Sn₃Hf₄ (space group #191) | PET-OMat-S (machine-learned potential) | bulk elastic modulus: 108 GPa
wurtzite ZnSe | LDA | bulk elastic modulus: 79 GPa; vs observed: ZnSe (zincblende, F-43m): bulk modulus 62 GPa (ultrasonic)